Relaxed structures from a DFT study of interstitial Al in HfZrO4 (P-1)

They can include metastable forms and reference structures, such as a clean host or a free molecule. Learned potentials proposed many of the starting structures, and made any amorphous part.

A periodic cell (AlHf12O48Zr12, charge -1), relaxed in r2SCAN with forces of up to 0.35 eV/Å left:
73
Lattice="-6.0065 5.1987 -5.2178 -6.0416 -5.2094 -5.2139 -3.3502 0.0228 10.493" pbc="T T T"
O -8.557 -0.863 -7.018
Zr -10.285 0.216 -6.725
Hf -7.448 -2.432 -6.334
Hf -7.375 2.817 -6.322
O -9.144 1.774 -6.045
O -10.917 -1.282 -5.318
O -6.476 1.344 -5.163
O -6.305 -4.012 -5.088
O -11.41 1.271 -5.076
O -8.163 -1.758 -4.408
O -8.158 3.498 -4.414
Hf -9.846 -2.833 -4.103
Hf -9.843 2.39 -4.119
Zr -6.878 -0.233 -3.756
Zr -12.043 -0.229 -3.67
O -8.638 0.898 -3.429
O -10.445 -1.36 -2.699
O -5.3 -1.375 -2.739
O -5.343 3.814 -2.71
O -5.875 -3.85 -2.477
O -5.767 1.324 -2.523
O -10.944 1.382 -2.47
O -7.609 -0.869 -1.812
O -2.463 -0.846 -1.822
O -12.707 -0.835 -1.717
O -7.645 4.301 -1.749
Zr -9.341 0.247 -1.518
Zr -4.22 0.168 -1.535
Zr -14.458 0.21 -1.405
Hf -6.473 -2.377 -1.073
Hf -6.442 2.807 -1.06
Hf -11.544 -2.347 -1.026
O -8.156 -3.448 -0.768
O -8.128 1.7 -0.765
O -3.09 1.703 -0.794
O -4.892 -1.264 -0.098
O -10.014 -1.2 -0.088
O -10.507 1.311 0.117
O -5.385 1.263 0.136
O -12.391 -1.738 0.847
O -7.185 -1.707 0.839
O -7.142 3.422 0.864
Hf -8.911 2.381 1.142
Hf -8.874 -2.776 1.158
Zr -11.22 -0.202 1.505
Zr -6.056 -0.167 1.574
Zr -0.936 -0.25 1.554
O -7.769 -4.353 1.839
O -12.97 0.845 1.815
O -7.813 0.847 1.862
O -2.667 0.87 1.852
O -9.674 -1.353 2.493
O -4.513 -1.326 2.56
O -9.39 3.793 2.627
O -10.245 1.422 2.687
O -9.993 -3.828 2.824
O -4.977 1.373 2.776
O -6.881 -0.86 3.549
Zr -8.752 0.199 3.712
Zr -3.395 0.235 3.794
Hf -5.523 -2.348 4.222
O -7.278 -3.451 4.467
O -7.208 1.719 4.454
O -9.293 -1.431 5.115
O -3.805 -1.343 5.199
O -9.128 3.908 5.196
Al -6.816 0.009 5.272
O -4.333 1.449 5.414
O -6.42 -1.701 6.078
Hf -8.126 -2.843 6.343
Hf -8.105 2.367 6.307
Zr -4.874 -0.174 6.819
O -6.744 0.886 6.99

A periodic cell (AlHf12O48Zr12, atomic moments summing to 0.7 μB), relaxed in r2SCAN with forces of up to 0.41 eV/Å left:
73
Lattice="-6.0065 5.1987 -5.2178 -6.0416 -5.2094 -5.2139 -3.3502 0.0228 10.493" pbc="T T T"
O -8.551 -0.86 -7.024
Zr -10.284 0.215 -6.727
Hf -7.442 -2.421 -6.33
Hf -7.378 2.804 -6.321
O -9.146 1.776 -6.05
O -10.925 -1.287 -5.32
O -6.475 1.347 -5.171
O -6.291 -4.007 -5.097
O -11.411 1.269 -5.081
O -8.149 -1.752 -4.41
O -8.144 3.488 -4.408
Hf -9.837 -2.82 -4.107
Hf -9.831 2.382 -4.123
Zr -6.859 -0.229 -3.758
Zr -12.055 -0.233 -3.682
O -8.635 0.887 -3.429
O -10.452 -1.36 -2.705
O -5.289 -1.375 -2.732
O -5.343 3.823 -2.713
O -5.872 -3.847 -2.478
O -5.774 1.332 -2.516
O -10.95 1.356 -2.482
O -7.597 -0.871 -1.801
O -2.467 -0.839 -1.789
O -7.633 4.314 -1.755
O -12.722 -0.851 -1.73
Zr -9.331 0.219 -1.532
Zr -4.231 0.177 -1.509
Zr -14.456 0.206 -1.418
Hf -6.457 -2.377 -1.063
Hf -6.442 2.803 -1.065
O -8.163 -3.44 -0.773
O -8.15 1.715 -0.779
O -3.087 1.712 -0.794
O -4.902 -1.26 -0.087
O -10.018 -1.24 -0.091
O -10.512 1.295 0.103
O -5.39 1.267 0.145
O -12.389 -1.74 0.85
O -7.18 3.44 0.837
O -7.194 -1.717 0.88
Hf -8.903 -2.783 1.128
Hf -8.921 2.379 1.109
Zr -11.217 -0.211 1.509
Zr -0.922 -0.245 1.531
Zr -6.046 -0.166 1.582
O -7.786 -4.354 1.825
O -12.956 0.857 1.81
O -2.643 0.875 1.835
O -7.804 0.868 1.869
O -9.645 -1.346 2.493
O -4.498 -1.346 2.551
O -9.397 3.789 2.61
O -10.228 1.417 2.681
O -9.996 -3.811 2.813
O -4.939 1.366 2.774
O -6.747 -0.767 3.653
Zr -8.741 0.211 3.709
Zr -3.332 0.239 3.755
Hf -5.535 -2.419 4.178
Hf -5.515 2.849 4.179
O -7.28 -3.443 4.458
O -7.199 1.7 4.493
O -9.269 -1.433 5.104
O -3.947 -1.297 5.162
O -9.125 3.909 5.186
Al -6.918 0.004 5.392
O -4.39 1.353 5.372
O -6.416 -1.66 6.065
Hf -8.114 2.388 6.318
Hf -8.124 -2.846 6.351
Zr -4.884 -0.168 6.893
O -6.75 0.898 7.027

A periodic cell (AlHf12O48Zr12, charge -1), relaxed in r2SCAN with forces of up to 0.28 eV/Å left:
73
Lattice="-6.0065 5.1987 -5.2178 -6.0416 -5.2094 -5.2139 -3.3502 0.0228 10.493" pbc="T T T"
O -8.589 -0.846 -6.99
Zr -10.34 0.253 -6.684
Hf -7.397 -2.35 -6.291
Hf -7.373 2.861 -6.314
O -9.069 1.782 -6.034
O -10.832 -1.289 -5.272
O -6.27 -3.891 -5.101
O -6.274 1.31 -5.102
O -11.33 1.384 -5.067
O -8.101 -1.729 -4.381
O -8.078 3.479 -4.437
Hf -9.87 -2.756 -4.137
Hf -9.799 2.418 -4.127
Zr -11.981 -0.181 -3.653
Zr -6.932 -0.182 -3.683
O -8.677 0.881 -3.421
O -5.345 -1.315 -2.718
O -5.367 3.909 -2.686
O -10.403 -1.392 -2.64
O -5.919 -3.816 -2.474
O -5.857 1.424 -2.487
O -10.928 1.431 -2.443
O -7.884 4.31 -1.937
O -7.63 -0.802 -1.756
O -2.492 -0.815 -1.798
O -12.75 -0.826 -1.742
Zr -9.397 0.245 -1.473
Zr -4.269 0.284 -1.515
Zr -14.473 0.269 -1.446
Hf -6.503 -2.344 -1.048
Hf -6.511 2.918 -1.017
O -8.214 -3.389 -0.782
O -8.222 1.766 -0.761
O -3.075 1.802 -0.846
O -4.915 -1.215 -0.108
O -10.059 -1.223 -0.047
O -5.405 1.323 0.106
O -10.575 1.254 0.163
O -12.414 -1.673 0.845
O -7.268 -1.676 0.822
O -7.216 3.328 0.942
Hf -9.044 -2.701 1.148
Hf -9.007 2.321 1.155
Zr -6.094 -0.183 1.5
Zr -0.875 -0.179 1.484
Zr -11.251 -0.185 1.582
O -2.643 0.879 1.624
O -7.83 0.817 1.838
O -7.727 -4.164 1.857
O -12.957 0.931 1.877
O -4.461 -1.294 2.472
O -9.47 3.95 2.492
O -9.648 -1.28 2.577
O -4.883 1.308 2.722
O -10.07 -3.784 2.816
O -10.101 1.419 2.789
Al -3.461 0.121 2.995
O -6.765 -0.846 3.457
Zr -8.489 0.257 3.774
Hf -5.591 -2.329 4.197
Hf -5.534 2.801 4.17
O -7.311 1.791 4.442
O -7.297 -3.412 4.485
O -4.039 -1.365 5.226
O -9.155 -1.223 5.168
O -9.127 3.986 5.152
Zr -2.278 -0.083 5.306
O -4.613 1.435 5.451
O -6.374 -1.666 6.068
Hf -8.072 -2.742 6.37
Hf -8.068 2.44 6.364
Zr -5.138 -0.128 6.767
O -6.908 0.948 7.064

A periodic cell (AlHf12O48Zr12, charge +2, atomic moments summing to 0.7 μB), relaxed in r2SCAN with forces of up to 0.61 eV/Å left:
73
Lattice="-6.0065 5.1987 -5.2178 -6.0416 -5.2094 -5.2139 -3.3502 0.0228 10.493" pbc="T T T"
O -8.509 -0.838 -6.999
Zr -10.267 0.226 -6.713
Hf -7.405 -2.411 -6.282
Hf -7.354 2.784 -6.251
O -9.1 1.757 -6.01
O -10.917 -1.285 -5.318
O -6.261 -3.933 -5.083
O -11.409 1.272 -5.086
O -6.317 1.298 -5.119
O -8.122 -1.768 -4.402
O -8.116 3.472 -4.381
Hf -9.854 -2.82 -4.124
Hf -9.826 2.381 -4.117
Hf -4.754 2.461 -4.123
Zr -12.048 -0.23 -3.689
Zr -6.939 -0.229 -3.703
O -8.654 0.863 -3.418
O -10.457 -1.364 -2.708
O -5.322 -1.356 -2.716
O -5.329 3.866 -2.699
O -5.862 -3.832 -2.475
O -10.955 1.345 -2.489
O -5.771 1.362 -2.505
O -7.622 -0.874 -1.767
O -2.475 -0.877 -1.795
O -7.627 4.336 -1.754
O -12.725 -0.854 -1.721
Zr -9.359 0.198 -1.506
Zr -4.257 0.18 -1.514
Zr -14.413 0.241 -1.394
Hf -6.449 2.814 -1.068
Hf -6.483 -2.397 -1.048
O -3.07 1.725 -0.851
O -8.235 -3.448 -0.765
O -8.172 1.738 -0.802
O -10.042 -1.301 -0.081
O -4.914 -1.268 -0.091
O -10.51 1.273 0.1
O -5.376 1.261 0.125
O -7.176 3.434 0.843
O -7.216 -1.76 0.9
O -12.391 -1.746 0.857
Hf -8.928 -2.818 1.116
Hf -8.898 2.376 1.078
Zr -11.22 -0.212 1.521
Zr -6.032 -0.186 1.549
Zr -0.924 -0.204 1.543
O -7.802 -4.362 1.842
O -7.808 0.838 1.804
O -12.924 0.906 1.824
O -2.652 0.876 1.813
O -9.649 -1.413 2.511
O -4.475 -1.357 2.545
O -9.418 3.815 2.628
O -10.226 1.45 2.68
O -10.049 -3.872 2.824
O -4.947 1.366 2.75
O -6.701 -0.75 3.604
Zr -8.758 0.203 3.588
Zr -3.344 0.213 3.727
Hf -5.506 -2.436 4.149
Hf -5.535 2.841 4.154
O -7.264 -3.399 4.478
O -7.24 1.688 4.481
O -9.165 -1.295 5.17
O -3.968 -1.305 5.196
Al -6.897 0.054 5.235
O -9.116 3.945 5.202
O -4.555 1.198 5.382
O -6.364 -1.514 5.999
Hf -8.102 -2.806 6.375
O -6.873 0.797 6.892
Zr -4.85 -0.243 6.979

A periodic cell (AlHf24O96Zr24, charge -1), relaxed in r2SCAN:
145
Lattice="4.2063 -10.4216 -5.2528 -4.2767 -10.3946 5.2606 -6.9153 -0.0147 -10.4522" pbc="T T T"
Zr -3.613 -10.677 -14.179
O -2.52 -9.074 -12.978
O -4.316 -11.3 -12.251
O -4.279 -6.09 -12.292
Zr -0.911 -10.187 -11.996
Hf -3.143 -7.601 -11.563
Hf -3.096 -12.775 -11.536
O -4.79 -13.922 -11.266
O -4.868 -8.665 -11.26
O -6.716 -11.705 -10.574
O -1.561 -11.639 -10.569
O -6.669 -1.322 -10.566
Al -4.402 -15.63 -10.456
O -6.702 -6.487 -10.543
O -2.063 -9.12 -10.358
O -3.927 -12.151 -9.661
O -3.906 -6.939 -9.661
O -4.012 -17.336 -9.649
Hf -5.706 -18.483 -9.379
Hf -5.683 -13.265 -9.419
Hf -5.629 -8.011 -9.35
Hf -0.492 -8.04 -9.387
Hf -5.589 -2.84 -9.361
Zr -7.811 -15.848 -8.982
Zr -2.731 -10.642 -8.952
Zr -2.454 -15.822 -8.889
Zr -7.841 -10.646 -8.918
Zr -7.876 -5.396 -8.896
Zr -2.714 -5.435 -8.932
O -4.332 -14.766 -8.736
O -4.45 -9.525 -8.66
O 0.699 -9.538 -8.675
O -4.452 -4.352 -8.631
O -6.24 -16.987 -7.963
O -6.265 -11.794 -7.964
O -1.132 -11.755 -7.97
O -1.126 -6.575 -7.978
O -6.312 -6.549 -7.903
O -6.211 -1.368 -7.945
O -6.696 -14.287 -7.76
O -1.545 -14.234 -7.7
O -1.618 -9.061 -7.737
O -6.743 -9.043 -7.699
O -6.767 -3.849 -7.699
O -3.384 -16.504 -7.029
O -8.558 -11.312 -7.003
O -3.442 -11.298 -7.036
O 1.692 -11.31 -7.05
O -3.434 -6.104 -7.018
O -8.675 -6.069 -6.924
Zr -5.132 -15.439 -6.766
Zr -0.05 -10.209 -6.768
Zr -5.166 -10.19 -6.744
Zr -5.195 -4.987 -6.681
Hf -2.258 -18.023 -6.308
Hf -7.379 -12.825 -6.313
Hf -2.269 -12.802 -6.326
Hf -2.258 -7.6 -6.313
Hf -7.325 -7.572 -6.244
O -3.983 -13.887 -6.059
O -3.998 -19.085 -6.024
O -9.101 -13.897 -6.001
O -9.08 -8.686 -6.001
O -3.943 -8.719 -6.016
O 1.127 -8.707 -6.038
O -3.908 -3.472 -6.028
O -0.699 -11.705 -5.356
O -0.67 -6.493 -5.359
O -5.841 -16.889 -5.338
O -0.708 -16.897 -5.321
O -5.832 -11.696 -5.342
O -5.607 -6.573 -5.263
O -6.306 -14.349 -5.119
O -1.178 -14.345 -5.142
O -1.166 -9.151 -5.116
O -6.293 -9.131 -5.089
O -1.145 -3.934 -5.112
O -6.137 -3.777 -5.062
O -3.052 -17.369 -4.425
O -8.14 -12.171 -4.403
O -3.019 -12.167 -4.424
O 2.112 -12.157 -4.44
O -2.94 -6.992 -4.385
O 2.093 -6.954 -4.444
O -2.943 -1.718 -4.434
Hf 0.372 -13.219 -4.155
Hf -4.75 -13.23 -4.146
Hf -4.684 -8.051 -4.097
Hf 0.406 -8.028 -4.14
Hf -4.629 -2.784 -4.102
Zr -1.883 -15.833 -3.748
Zr -6.964 -10.639 -3.693
Zr -1.82 -10.637 -3.714
Zr -1.784 -5.441 -3.707
O -3.621 -14.766 -3.459
O 1.499 -14.737 -3.433
O -3.544 -9.575 -3.415
O -8.693 -9.537 -3.411
O 1.583 -9.541 -3.436
O -3.511 -4.355 -3.417
O -0.341 -17.007 -2.763
O -5.369 -11.771 -2.725
O -0.22 -11.741 -2.739
O -0.201 -6.568 -2.722
O -0.907 -14.181 -2.587
O -5.185 -6.642 -2.623
O -0.754 -19.487 -2.494
O -5.891 -14.253 -2.488
O -5.873 -9.081 -2.472
O -0.723 -9.05 -2.486
O -0.69 -3.851 -2.494
O -2.582 -16.466 -1.794
O -7.675 -11.28 -1.774
O -2.549 -11.246 -1.796
O -2.471 -6.055 -1.752
Zr 0.569 -15.419 -1.574
Zr -4.309 -15.381 -1.503
Zr -4.273 -10.184 -1.496
Zr 0.871 -10.182 -1.518
Zr -4.21 -4.988 -1.463
Zr 0.898 -4.992 -1.539
Hf -1.463 -18.036 -1.109
Hf -6.497 -12.792 -1.071
Hf -1.408 -12.77 -1.114
Hf -1.343 -7.591 -1.065
Hf -1.324 -2.387 -1.085
O -3.152 -13.829 -0.826
O -3.074 -8.653 -0.787
O -3.041 -3.452 -0.786
O 0.045 -17.045 -0.149
O -4.926 -11.669 -0.095
O -0.325 -19.604 0.106
O -0.487 -14.248 0.052
O -5.393 -9.116 0.146
O -0.261 -9.125 0.132
O -0.251 -3.932 0.128
O -2.15 -12.101 0.805
O -2.109 -6.933 0.849
Hf -3.834 -13.221 1.103
Hf -3.822 -8.019 1.115
Zr -6.042 -10.612 1.557
O -2.658 -14.716 1.809
O -2.65 -9.523 1.827
O -4.474 -11.759 2.526
Zr -3.361 -10.18 3.741

A periodic cell (AlHf24O96Zr24, atomic moments summing to 0.7 μB), relaxed in r2SCAN:
145
Lattice="4.2063 -10.4216 -5.2528 -4.2767 -10.3946 5.2606 -6.9153 -0.0147 -10.4522" pbc="T T T"
Zr -3.635 -10.683 -14.187
O -2.537 -9.078 -12.988
O -4.345 -11.318 -12.261
O -4.289 -6.092 -12.303
Zr -0.932 -10.197 -12.007
Hf -3.16 -7.605 -11.574
Hf -3.128 -12.789 -11.546
O -4.882 -8.672 -11.274
O -4.801 -13.944 -11.231
O -6.736 -11.705 -10.579
O -1.586 -11.675 -10.587
O -6.714 -6.49 -10.556
O -6.689 -1.328 -10.575
O -2.075 -9.139 -10.371
Al -4.525 -15.64 -10.335
O -4.028 -17.295 -9.66
O -3.945 -12.159 -9.66
O -3.913 -6.948 -9.67
Hf -5.726 -18.491 -9.379
Hf -5.72 -13.246 -9.419
Hf -0.507 -8.052 -9.392
Hf -5.636 -8.017 -9.371
Hf -5.601 -2.837 -9.375
Zr -7.818 -15.844 -8.993
Zr -2.747 -10.65 -8.963
Zr -2.711 -5.442 -8.958
Zr -7.872 -10.647 -8.935
Zr -7.869 -5.389 -8.898
Zr -2.478 -15.816 -8.816
O -4.351 -14.755 -8.701
O 0.676 -9.553 -8.685
O -4.469 -9.536 -8.67
O -4.446 -4.354 -8.658
O -6.249 -16.991 -7.97
O -6.29 -11.787 -7.967
O -1.152 -11.765 -7.984
O -1.139 -6.582 -7.984
O -6.233 -1.369 -7.957
O -6.316 -6.571 -7.922
O -6.721 -14.28 -7.763
O -1.564 -14.23 -7.704
O -6.766 -9.063 -7.718
O -1.637 -9.068 -7.748
O -6.745 -3.854 -7.704
O 1.677 -11.315 -7.056
O -3.402 -16.503 -7
O -8.583 -11.307 -7.011
O -3.454 -11.293 -7.037
O -3.436 -6.1 -7.033
Zr -5.162 -15.43 -6.751
Zr -5.177 -10.201 -6.757
Zr -0.066 -10.216 -6.777
O -8.563 -5.983 -6.818
Zr -5.147 -4.983 -6.726
Hf -2.276 -18.041 -6.301
Hf -7.405 -12.819 -6.317
Hf -2.282 -12.799 -6.323
Hf -7.36 -7.64 -6.289
Hf -2.262 -7.61 -6.327
O -3.997 -13.883 -6.058
O -4.017 -19.094 -6.032
O -9.12 -13.893 -6.012
O -9.105 -8.678 -6.016
O -3.981 -8.692 -6.042
O 1.107 -8.711 -6.046
O -3.933 -3.47 -6.045
O -0.718 -11.702 -5.359
O -0.694 -6.494 -5.362
O -5.854 -16.896 -5.344
O -0.727 -16.898 -5.329
O -5.847 -11.693 -5.347
O -5.771 -6.515 -5.307
O -6.318 -14.348 -5.128
O -1.191 -14.347 -5.144
O -6.321 -9.127 -5.109
O -1.193 -9.144 -5.125
O -6.202 -3.87 -5.097
O -1.167 -3.937 -5.121
O 2.085 -6.958 -4.453
O -3.059 -17.387 -4.415
O -8.156 -12.166 -4.411
O -3.037 -12.16 -4.425
O 2.094 -12.163 -4.447
O -2.993 -6.967 -4.419
O -2.976 -1.737 -4.437
Hf 0.357 -13.221 -4.158
Hf -4.763 -13.227 -4.149
Hf -4.715 -8.037 -4.135
Hf 0.394 -8.027 -4.148
Hf -4.671 -2.794 -4.132
Zr -1.9 -15.836 -3.754
Zr -6.975 -10.64 -3.697
Zr -1.841 -10.625 -3.721
Zr -1.809 -5.437 -3.716
O -3.637 -14.769 -3.469
O 1.503 -14.733 -3.413
O -8.703 -9.53 -3.421
O -3.577 -9.548 -3.436
O 1.564 -9.546 -3.443
O -3.55 -4.36 -3.434
O -0.333 -16.994 -2.762
O -5.385 -11.768 -2.728
O -0.249 -11.743 -2.745
O -0.222 -6.567 -2.734
O -0.901 -14.191 -2.586
O -5.212 -6.647 -2.642
O -0.776 -19.485 -2.507
O -5.905 -14.254 -2.495
O -5.898 -9.075 -2.491
O -0.743 -9.046 -2.494
O -0.709 -3.856 -2.503
O -2.591 -16.466 -1.8
O -7.695 -11.285 -1.784
O -2.572 -11.232 -1.805
O -2.489 -6.058 -1.759
Zr 0.563 -15.411 -1.571
Zr 0.888 -4.996 -1.553
Zr -4.322 -15.385 -1.511
Zr -4.294 -10.174 -1.509
Zr 0.849 -10.185 -1.529
Zr -4.218 -4.992 -1.464
Hf -1.482 -18.039 -1.117
Hf -6.505 -12.788 -1.078
Hf -1.433 -12.767 -1.125
Hf -1.355 -7.591 -1.067
Hf -1.342 -2.394 -1.093
O -3.179 -13.822 -0.842
O -3.091 -8.644 -0.789
O -3.056 -3.464 -0.784
O 0.04 -17.054 -0.168
O -4.953 -11.667 -0.103
O -0.511 -14.242 0.033
O -0.334 -19.609 0.101
O -5.41 -9.12 0.135
O -0.278 -9.127 0.12
O -0.264 -3.938 0.127
O -2.175 -12.1 0.792
O -2.114 -6.931 0.879
Hf -3.853 -13.224 1.095
Hf -3.842 -8.014 1.108
Zr -6.068 -10.621 1.546
O -2.675 -14.716 1.796
O -2.672 -9.521 1.821
O -4.492 -11.76 2.518
Zr -3.396 -10.192 3.728

A periodic cell (AlHf24O96Zr24, charge -1), relaxed in r2SCAN:
145
Lattice="4.2063 -10.4216 -5.2528 -4.2767 -10.3946 5.2606 -6.9153 -0.0147 -10.4522" pbc="T T T"
Zr -3.568 -10.677 -14.238
O -2.034 -11.76 -13.18
O -2.559 -9.084 -12.987
O -4.579 -11.395 -12.48
O -4.3 -6.086 -12.269
Zr -0.986 -10.223 -11.955
Hf -3.17 -12.748 -11.503
Hf -3.119 -7.594 -11.535
O -4.819 -8.619 -11.255
O -4.893 -13.914 -11.248
O -6.721 -16.941 -10.563
O -6.689 -6.462 -10.566
O -6.666 -1.302 -10.574
O -6.717 -11.835 -10.459
O -1.433 -11.785 -10.534
Zr -4.941 -10.549 -10.495
O -1.974 -9.058 -10.342
O -3.9 -6.877 -9.664
O -3.909 -17.406 -9.633
O -3.909 -12.322 -9.564
Hf -5.646 -18.457 -9.354
Hf -0.442 -8.028 -9.37
Hf -5.673 -13.349 -9.327
Hf -5.652 -7.935 -9.338
Hf -5.6 -2.831 -9.346
Zr -2.62 -10.643 -8.967
Zr -7.872 -15.887 -8.922
Zr -2.719 -15.861 -8.94
Zr -7.826 -10.618 -8.929
Zr -7.844 -5.414 -8.927
Zr -2.685 -5.428 -8.933
O -4.489 -14.869 -8.659
O 0.69 -9.597 -8.711
O -4.397 -9.446 -8.665
O -4.408 -4.305 -8.633
O -6.181 -11.736 -7.965
O -1.101 -6.555 -7.962
O -6.273 -16.994 -7.937
O -1.052 -11.835 -7.925
O -6.268 -6.528 -7.928
O -6.771 -14.259 -7.697
O -1.638 -14.304 -7.744
O -6.715 -9.046 -7.671
O -1.574 -9.047 -7.737
O -6.724 -3.826 -7.724
O -3.423 -16.5 -6.994
O -8.548 -11.303 -7.02
O -3.41 -11.285 -7.037
O 1.732 -11.274 -7.036
O -8.564 -6.101 -7.004
O -3.426 -6.099 -7.03
Zr -0.02 -10.207 -6.766
Zr -5.16 -15.418 -6.72
Zr -5.147 -10.199 -6.718
Zr -5.157 -4.965 -6.733
Hf -2.258 -12.813 -6.35
Hf -2.28 -18.032 -6.308
Hf -7.398 -12.797 -6.28
Hf -7.383 -7.6 -6.283
Hf -2.246 -7.598 -6.336
O 1.132 -8.616 -6.141
O -3.981 -19.088 -6.023
O -9.108 -13.883 -5.985
O -3.993 -13.879 -6.049
O -9.081 -8.702 -5.991
O -3.953 -8.683 -6.029
O -3.916 -3.51 -6.012
O -0.704 -11.7 -5.357
O -0.672 -6.491 -5.358
O -5.816 -16.866 -5.304
O -5.833 -11.689 -5.323
O -5.804 -6.499 -5.327
O -1.165 -14.351 -5.134
O -6.31 -14.322 -5.087
O -6.275 -9.142 -5.076
O -1.165 -9.14 -5.139
O -6.271 -3.952 -5.11
O -1.114 -3.949 -5.12
O -3.034 -12.162 -4.452
O 2.119 -12.181 -4.502
O 2.133 -6.965 -4.461
O -2.994 -17.367 -4.395
O -8.159 -12.138 -4.394
O -2.985 -6.966 -4.426
O -2.926 -1.804 -4.382
Hf 0.402 -13.254 -4.19
Hf 0.394 -8 -4.207
Hf -4.747 -13.227 -4.131
Hf -4.721 -8.018 -4.134
Hf -4.694 -2.841 -4.115
Zr -1.882 -10.64 -3.762
Zr -1.825 -15.83 -3.711
Zr -6.972 -10.628 -3.657
O 1.575 -9.575 -3.672
Zr -1.797 -5.452 -3.698
O -3.565 -14.737 -3.436
O 1.557 -14.744 -3.445
O -8.705 -9.544 -3.372
O -3.56 -9.534 -3.431
O -3.522 -4.384 -3.423
O -0.252 -11.772 -2.8
O -0.248 -16.974 -2.739
O -5.367 -11.762 -2.716
O -5.342 -6.581 -2.716
O -0.204 -6.603 -2.739
O -0.753 -19.464 -2.507
O -5.858 -14.244 -2.469
O -0.734 -14.237 -2.505
O -5.847 -9.063 -2.468
O -0.637 -9.142 -2.544
O -0.697 -3.87 -2.504
Al 0.756 -10.366 -2.32
O -2.532 -16.454 -1.783
O -2.545 -11.308 -1.834
O -2.5 -6.122 -1.789
O -7.68 -11.295 -1.747
Zr -4.278 -15.379 -1.504
Zr 0.837 -15.397 -1.514
Zr -4.264 -10.194 -1.5
Zr -4.228 -5.025 -1.516
Zr 0.892 -4.975 -1.525
Hf -1.385 -18.004 -1.108
Hf -1.367 -12.781 -1.068
Hf -1.279 -7.674 -1.08
Hf -1.332 -2.397 -1.105
Hf -6.512 -12.796 -1.05
O -3.078 -13.866 -0.797
O -3.041 -8.694 -0.803
O -3.052 -3.481 -0.825
O -4.928 -11.685 -0.101
O -4.901 -6.489 -0.097
O -0.296 -19.547 0.09
O -0.324 -14.41 0.116
O -5.371 -9.133 0.134
O -0.245 -3.911 0.113
O -0.322 -9.039 0.215
O -2.161 -12.099 0.787
O -2.101 -6.921 0.799
Hf -3.836 -13.222 1.097
Hf -3.804 -8.006 1.09
Zr -6.053 -10.632 1.54
O -2.665 -14.724 1.815
O -2.653 -9.505 1.833
O -4.463 -11.767 2.52
Zr -3.37 -10.173 3.717

A periodic cell (AlHf12O48Zr12, atomic moments summing to 0.8 μB), relaxed in r2SCAN with forces of up to 0.24 eV/Å left:
73
Lattice="-6.0065 5.1987 -5.2178 -6.0416 -5.2094 -5.2139 -3.3502 0.0228 10.493" pbc="T T T"
O -8.489 -0.817 -6.989
Zr -10.221 0.255 -6.625
Hf -7.416 -2.4 -6.335
Hf -7.338 2.833 -6.292
O -9.049 1.76 -5.972
O -10.967 -1.259 -5.333
O -6.56 -3.841 -5.173
O -6.312 1.201 -5.098
O -11.376 1.299 -5.044
O -8.211 -1.705 -4.422
O -8.069 3.483 -4.392
Hf -9.896 -2.8 -4.127
Hf -9.803 2.413 -4.08
Zr -6.981 -0.284 -3.681
Zr -12.081 -0.182 -3.637
O -8.667 0.893 -3.369
O -5.14 3.934 -2.878
O -5.383 -1.377 -2.706
O -10.513 -1.337 -2.694
O -5.804 -3.864 -2.463
O -5.852 1.384 -2.474
O -10.983 1.375 -2.443
O -7.681 -0.892 -1.755
O -2.51 -0.861 -1.766
O -7.571 4.349 -1.789
O -12.795 -0.823 -1.68
Zr -9.401 0.233 -1.465
Zr -4.259 0.193 -1.486
Hf -6.477 -2.386 -1.053
Hf -6.497 2.811 -1.035
O -8.186 -3.483 -0.776
O -8.183 1.766 -0.766
O -3.153 1.79 -0.848
O -10.045 -1.29 -0.07
O -4.902 -1.276 -0.08
O -10.477 1.301 0.149
O -5.414 1.277 0.139
O -7.233 -1.736 0.834
O -12.445 -1.705 0.876
O -7.194 3.46 0.871
Al -13.64 -0.396 0.956
Hf -8.968 -2.824 1.111
Hf -8.93 2.43 1.137
Zr -0.935 -0.132 1.509
Zr -6.057 -0.216 1.555
Zr -10.912 -0.181 1.667
O -7.803 -4.321 1.827
O -7.805 0.857 1.811
O -2.665 0.928 1.815
O -12.777 0.88 1.9
O -4.418 -1.333 2.53
O -9.571 3.89 2.548
O -9.428 -1.428 2.616
O -10.178 -3.823 2.708
O -4.957 1.389 2.745
O -10.05 1.442 2.784
O -6.685 -0.789 3.491
Zr -8.502 0.191 3.744
Zr -3.365 0.243 3.725
Zr -8.575 -4.901 3.755
Hf -5.599 -2.362 4.186
Hf -5.587 2.826 4.161
O -7.397 -3.273 4.344
O -7.278 1.714 4.492
O -9.188 -1.28 5.2
O -3.993 -1.252 5.151
O -9.061 3.821 5.158
O -4.509 1.291 5.338
O -6.333 -1.777 6.096
Hf -8.123 -2.843 6.266
Hf -8.105 2.183 6.355
Zr -5.145 -0.235 6.769
O -6.909 0.788 7.06
